gas-phase ion-pair formation e⁻ + CrO2(NMe2)2 → CrO2(NMe2)⁻ + NMe2⁺ (rearranged) + e⁻
functional: r²SCAN-D4//ωB97X-D3(BJ)
remark: not checked against measurements; the double hybrid and the other functionals disagree
0 K thermochemical threshold energy: 6.96 eV

gas-phase ion-pair formation e⁻ + MnCp(CO)(NH3) → MnCp(CO)⁻ + NH3⁺ + e⁻
functional: PBE0-D3(BJ)//ωB97X-D3(BJ)
remark: not checked against measurements; a ground state's spin is unsure
0 K thermochemical threshold energy: 9.85 eV

dissociative electron ionisation of an isolated Cr(CO)₅(PH₃) molecule into Cr(CO)₅⁺, neutral PH₃ and 2 outgoing electrons
functional: ωB97M-V//ωB97X-D3(BJ)
remark: not checked against measurements; far from the other functionals; the double hybrid and the other functionals disagree; a ground state's spin is unsure
0 K thermochemical threshold energy: 8.84 eV

gas-phase dissociative ionization e⁻ + As(NMe2)3 → As(NMe2)2 + NMe2⁺ (rearranged) + 2 e⁻
functional: r²SCAN-D4//ωB97X-D3(BJ)
remark: not checked against measurements
0 K thermochemical threshold energy: 8.14 eV

gas-phase dissociative ionization e⁻ + PCl2(SMe) → PCl2 + SMe⁺ (rearranged) + 2 e⁻
functional: PBE0-D3(BJ)//ωB97X-D3(BJ)
remark: not checked against measurements
0 K thermochemical threshold energy: 10.62 eV

the gas-phase dissociative ionization e⁻ + BCl2(hfac) → BCl2⁺ + hfac + 2 e⁻, hfac: hexafluoroacetylacetonato
functional: ωB97M-V//ωB97X-D3(BJ)
remark: not checked against measurements
0 K thermochemical threshold energy: 12.77 eV

gas-phase dissociative electron attachment e⁻ + MgCp(CF3) → MgCp + CF3⁻
functional: r²SCAN-D4//ωB97X-D3(BJ)
remark: not checked against measurements
0 K thermochemical threshold energy: 1.18 eV

the gas-phase dissociative ionization e⁻ + CuCl(thf) → CuCl + THF⁺ + 2 e⁻, thf: tetrahydrofuran
functional: CCSD(T)//ωB97X-D3(BJ)
remark: not checked against measurements
0 K thermochemical threshold energy: 11.09 eV

gas-phase dissociative electron attachment e⁻ + PMe2(tBu) → PMe2⁻ + tBu
functional: CCSD(T)//ωB97X-D3(BJ)
remark: not checked against measurements
0 K thermochemical threshold energy: 2.25 eV

gas-phase dissociative ionization e⁻ + Hf(vinyl)(NMe2)3 → Hf(NMe2)3 + C2H3⁺ + 2 e⁻
functional: ωB97M-V//ωB97X-D3(BJ)
remark: not checked against measurements
0 K thermochemical threshold energy: 12.42 eV

the gas-phase dissociative electron attachment e⁻ + Zr(NMe2)3(O2CH) → Zr(NMe2)2(O2CH) + NMe2⁻
functional: ωB97M-V//ωB97X-D3(BJ)
remark: not checked against measurements
0 K thermochemical threshold energy: 3.31 eV

gas-phase dissociative electron attachment e⁻ + TiCl3(Me-amd) → TiCl2(Me-amd)⁻ + Cl, Me-amd: N,N'-dimethylacetamidinato
functional: r²SCAN-D4//ωB97X-D3(BJ)
remark: not checked against measurements
0 K thermochemical threshold energy: 3.08 eV